Simulation summary

1. (100) face of Si<sub>0.5</sub>Ge<sub>0.5</sub>, 2×1 reconstructed and covered with one hydrogen per dimer atom, after gaining 2.4 HCl units per square nanometer, recoil ejection of GeH2 from the surface, GeH<sub>2</sub> with 2 Ge-Ge bonds to the surface given 5.174 eV of translational energy straight out along the normal, its Ge starting 3.11 Å under the highest atom, single run in a 1.22 nm² cell at 0 K: r²SCAN molecular dynamics local moment μ(GeH<sub>2</sub>) (within atomic spheres, t = 16.19 fs) 0.00 μ_B, local moment μ(GeH<sub>2</sub>) (within atomic spheres, t = 31.59 fs) 0.00 μ_B, local moment μ(GeH<sub>2</sub>) (within atomic spheres, t = 53.59 fs) 0.00 μ_B, local moment μ(GeH<sub>2</sub>) (within atomic spheres, t = 91.53 fs) 0.00 μ_B, local moment μ(GeH<sub>2</sub>) (within atomic spheres, t = 146.98 fs) 0.00 μ_B, local moment μ(GeH<sub>2</sub>) (within atomic spheres, t = 196.54 fs) 0.00 μ_B
2. gas-phase reaction Fe(OAc)3 → Fe(OAc)2 + OAc: r²SCAN-D4//PBE0-D3(BJ) (remark: not checked against measurements) bond dissociation enthalpy at 298 K 305.3 kJ/mol
3. cubic PtSrGe (P2<sub>1</sub>3), r2SCAN-relaxed structure: PBEsol + Boltzmann transport with a constant mean free path (remark: the same calculation in r2SCAN missed its lab check) weak-field ordinary Hall coefficient at 295 K 10.9 ×10⁻¹⁰ m³/C
4. amorphous Al<sub>2</sub>O<sub>3</sub> surface with an OH density of 7.2 nm⁻², reaction O-H* + Mo(NtBu)2(NMe2)2 → O-Mo(NtBu)2(NMe2)* + HNMe2 (Mo(NtBu)2(NMe2)2 = bis(tert-butylimido)bis(dimethylamido)molybdenum) at a full inhibitor layer of acetylacetone (enol) (bound by Hacac + OH* → C5H7O2* + H2O; 3.6 per nm²), less one molecule per cell,, 1.11 nm² supercell, gas pressure 10 Pa: transition-state theory on rev-vdW-DF2//r²SCAN+rVV10 (remark: not checked against measurements; a lower path may exist; one patch of a glass that a learned potential made; the slab has a lower form; with estimated vibrations) log10 of the rate constant of the reverse reaction in s⁻¹ at 250 °C 9.2, log10 of the reaction probability at 250 °C -22.9
5. clean Rh(111), O atom (bonded to H and C, and to Rh of the surface) of intact adsorbed MeOH, coverage = 1.01/nm2: RPBE ΔSCF on r²SCAN+rVV10 geometries O 1s core-level binding energy (CLBE, Fermi-level reference, aligned to one measured peak) 532.96 eV
6. clean Pt(111), reaction MoCp2H2 → MoH2(C5H5)* + C5H5* (MoCp2H2 = bis(cyclopentadienyl)dihydridomolybdenum), 1.07 nm² supercell, gas pressure 10 Pa: transition-state theory on r²SCAN+rVV10 (remark: this method missed its lab check on sticking probabilities; a higher saddle may lie on the way; its electronic state is in doubt; the adsorbed molecule has a nearly broken bond; the path was followed in a higher electronic state) log10 of the site-normalized net reaction rate in s⁻¹ at 150 °C, with competing channels neglected 4.2, log10 of the site-normalized net reaction rate in s⁻¹ at 250 °C, with competing channels neglected 4.2, log10 of the site-normalized net reaction rate in s⁻¹ at 350 °C, with competing channels neglected 4.1, log10 of the site-normalized net reaction rate in s⁻¹ at 450 °C, with competing channels neglected 4.1
7. hexagonal Ga<sub>4</sub>YLi (P-6m2), r2SCAN-relaxed structure: r²SCAN + Boltzmann transport with a constant mean free path (remark: not checked against measurements) transverse Lorentz-force magnetoresistance Δρ/ρ (mean over three axes, B × MFP = 100 T nm) 2.6 %, transverse Lorentz-force magnetoresistance Δρ/ρ (mean over three axes, B × MFP = 1000 T nm) 150 %, orbital Δρ<sub>∥</sub>/ρ<sub>0</sub> averaged over three axes at Bℓ = 100 T·nm 0.27 %, orbital Δρ<sub>∥</sub>/ρ<sub>0</sub> averaged over three axes at Bℓ = 1000 T·nm 5.6 %
8. wurtzite ZnO, nearest-neighbor S<sub>O</sub>–S<sub>O</sub> pair, defect charge of +2: DFT-r2SCAN q<sub>Bader</sub>(Zn) averaged over 2 atoms 3.7 Å from the defect center 1.22 e, net atomic charge from Bader analysis for one Zn atom 4.6 Å from the center of the defect 1.26 e
9. beta-Si<sub>3</sub>N<sub>4</sub> (P6<sub>3</sub>/m), nearest-neighbor C<sub>N</sub>–O<sub>i</sub> pair, lowest-energy configuration for each charge state: DFT-r2SCAN (remark: the supercell may bias an open shell's anisotropy; not checked against measurements) dE_f/dε for biaxial strain in the (001) plane, tension positive, q = 0 -135 meV/%, dE_f/dε for uniaxial stress ∥ [100] (ε > 0 in tension, q = 0, min. over orientations) -78 meV/%, strain derivative of the defect formation energy for uniaxial stress along [100] (tensile strain positive), charge state 0, maximum over defect orientations 4 meV/%
10. gaseous GaMe3(NH3)⁻, doublet, in loosely held pieces, anion of: amminetrimethylgallium: ωB97X-D3(BJ) (remark: the ion is at best metastable) net Hirshfeld charge on the Ga atom 0.04 e, Hirshfeld spin on Ga 0.73
11. V_O with 2 added H near the a-HfO<sub>2</sub>/a-In<sub>2</sub>O<sub>3</sub> interface, within non-crystalline HfO<sub>2</sub>, 0.0 Å from interface no. 1: DFT-HSE06 (remark: one site in one model; shallow levels aren't counted; the passivant doesn't stay bonded at the defect; a nearby site is lower; a lower state of another sort isn't counted; its depth differs with its charge) stable charge q between the valence and conduction band edges of a-In<sub>2</sub>O<sub>3</sub> 4 e
12. Ni(CH<sub>2</sub>CHCH)(a) → Ni(a) + CH<sub>2</sub>CHCH(a) on the (111) face of nickel: r²SCAN+rVV10//rev-vdW-DF2 (remark: this method puts whole depositions too far uphill) ΔE<sub>rxn</sub> (species adsorbed separately) 0.14 eV
13. monoclinic ZrHfO<sub>4</sub> (Pc), nearest-neighbor Ti<sub>Hf</sub>–H<sub>i</sub> pair, polar orthorhombic phase, Hf and Zr in alternate (001) planes, charge +1, C1 symmetry, local vibrational mode: the 2nd highest of 2, a bend or wag of H across its bond to O: RPBE at r²SCAN's lattice harmonic wavenumber 898 cm-1
14. two-atom system of uncharged Fe and Pd in free space, lowest-energy electronic state found: scalar-relativistic r²SCAN energy difference ΔE between the second-lowest and lowest electronic configurations found at a separation of 0.8 Å 0.81 eV, energy difference ΔE between the second-lowest and lowest electronic configurations found at a separation of 0.9 Å 0.69 eV, energy difference ΔE between the second-lowest and lowest electronic configurations found at a separation of 1 Å 0.42 eV, energy difference ΔE between the second-lowest and lowest electronic configurations found at a separation of 1.1 Å 0.14 eV, energy difference ΔE between the second-lowest and lowest electronic configurations found at a separation of 1.2 Å 0.10 eV, energy difference ΔE between the second-lowest and lowest electronic configurations found at a separation of 1.3 Å 0.04 eV
15. As_Ti in Ti(0001) (site depth 2.2 Å): RPBE on rescaled rev-vdW-DF2 geometries (remark: the same calculation in rev-vdW-DF2 missed its lab check on pure metals; magnetic, but relaxed without spin) ΔE<sub>sub</sub> (As from AsH<sub>3</sub>(g) − 3/2 H<sub>2</sub>(g), Ti to Ti(s)) -1.67 eV, impurity segregation energy, E(this site) − E(same site type 4.5 Å deep) 0.29 eV
16. surface reaction AlF(ads) → Al(ads) + F(ads) on Al/Rh-terminated RhAl(110): optB88-vdW//rev-vdW-DF2 (remark: this method puts whole depositions too far uphill) ΔE<sub>rxn</sub> (species adsorbed separately) 1.36 eV
17. Si DB with three O nearest neighbours near the Si(001)/SiO<sub>2</sub> interface (model #2), 2.6 Å into the amorphous SiO2 from interface 1, total charge 0, reaction: Si-H + H2O → Si-OH + H2: RPBE (remark: one path at one site in one model; not checked against measurements) initial-state energy relative to the isolated neutral passivated site and gas-phase H<sub>2</sub>O 0.09 eV, transition-state energy relative to the isolated neutral passivated site and gas-phase H<sub>2</sub>O 2.24 eV
18. gaseous ZnH(OSiMe3)⁺, doublet, cation of: hydrido(trimethylsiloxo)zinc: ωB97X-D3(BJ) net Hirshfeld charge on the Zn atom 0.60 e, Hirshfeld (stockholder) charge of the terminal H directly attached to the central Zn -0.10 e, Hirshfeld charge on the trimethylsiloxo ligand 0.50 e, Hirshfeld spin on Zn 0.01, Hirshfeld spin population ρ<sub>spin</sub> of the single-atom H substituent on the central Zn 0.00, Hirshfeld spin population on the trimethylsiloxo ligand 0.99
19. gaseous GaH3(NH3), name: amminetrihydridogallium: r²SCAN-D4//ωB97X-D3(BJ) (remark: not checked against measurements) vertical ionization energy 9.72 eV, first adiabatic ionization energy (cation fragmented but still loosely held together) 8.50 eV
20. amorphous indium gallium oxide with an atomic In:Ga ratio of 3:1, O atom (bonded to 4 In at 2.12 to 2.40 Å), quenched structure 4, no defects: DFT-r2SCAN (remark: such values missed their lab check; a learned potential made the glass) electric quadrupole coupling constant C_Q of the O-17 nucleus -2.92 MHz, asymmetry η<sub>Q</sub> of the quadrupole coupling tensor 0.41
21. Cu (Fm-3m), free-standing 3.1 nm thick (111) film, 15 atomic layers, with 9 F atoms/nm² adsorbed in an ordered layer on the top face, 300 K, current along [10-1]: RPBE on rescaled r²SCAN geometries (remark: not checked against measurements) ballistic electrical conductance per unit width with a rigid -0.2 eV shift of the Fermi level 34.8 G₀/nm, ballistic electrical conductance per unit width with a rigid -0.1 eV shift of the Fermi level 35.8 G₀/nm, ballistic electrical conductance per unit width with a rigid +0.1 eV shift of the Fermi level 35.5 G₀/nm, ballistic electrical conductance per unit width with a rigid +0.2 eV shift of the Fermi level 36.5 G₀/nm
22. amorphous hydrogenated silicon with 10 at.% hydrogen content (simulated as H<sub>12</sub>Si<sub>108</sub>), one NO molecule, most stable site in a single supercell, center 2.33 Å from the nearest unperturbed host atom, shortest guest–host distance d(N–H) = 2.24 Å: PBE0-D3(BJ) on r²SCAN+rVV10 geometries (remark: not checked against measurements; a learned potential made the glass; the search can miss sites where the gas takes an electron or reacts; for the intact gas, which may also react with the glass) solution energy (relative to the free gas, negative if bound) -0.13 eV
23. bare m-ZrO<sub>2</sub>(-111) with adsorbed NH, undissociated, 0.75 molecules/nm²: r²SCAN+rVV10 distortion energy of the surface on adsorption 0.51 eV, adsorbate deformation energy 0.01 eV, interaction energy of the strained adsorbate and surface in the distortion/interaction analysis -2.91 eV, adsorption energy contribution from nonlocal vdW correlation -0.13 eV, change in zero-point energy upon adsorption 0.22 eV, maximum harmonic frequency of the adsorbate 3468 cm-1
24. solid Ru(C5H7O3)3 (C5H7O3 has SMILES COC(=O)C=C(C)[O-]), molecular solid, space group: P-1, formula units per primitive cell: 2, packing: hypothetical, from the Al analog: rev-vdW-DF2 mean r(Ru–O) 2.015 Å, minimum intermolecular O–H distance 2.31 Å, closest intermolecular H···H contact 2.16 Å, closest intermolecular C···C contact 3.42 Å